{"formula": "ordered In0.2Al0.8Sb", "sg": "Imm2", "xc": "AMSET without the carriers' screening of phonons (r2SCAN's bands fitted to HSE06's, with spin-orbit coupling)", "share of polar phonons in the pure crystal's scattering of holes at 600 K [%]": 85, "ratio of the best axis's peak power factor with holes at 600 K by AMSET to the worst axis's at that doping": 1.6, "peak power factor with holes at 600 K by AMSET along the best axis [μW/(cm K²)]": 36.0, "conductivity with 10¹⁹ holes per cm³ at 600 K by AMSET [S/cm]": 136, "mobility with 10¹⁹ holes per cm³ at 600 K by AMSET [cm²/(V s)]": 85}
{"formula": "Ga4SnSb2Te", "sg": "I-42m", "xc": "AMSET without the carriers' screening of phonons (r2SCAN's bands fitted to HSE06's, with spin-orbit coupling)", "share of polar phonons in the pure crystal's scattering of holes at 600 K [%]": 80, "ratio of the best axis's peak power factor with holes at 600 K by AMSET to the worst axis's at that doping": 1.1, "peak power factor with holes at 600 K by AMSET along the best axis [μW/(cm K²)]": 46.1, "conductivity with 10¹⁹ holes per cm³ at 600 K by AMSET [S/cm]": 267, "mobility with 10¹⁹ holes per cm³ at 600 K by AMSET [cm²/(V s)]": 167}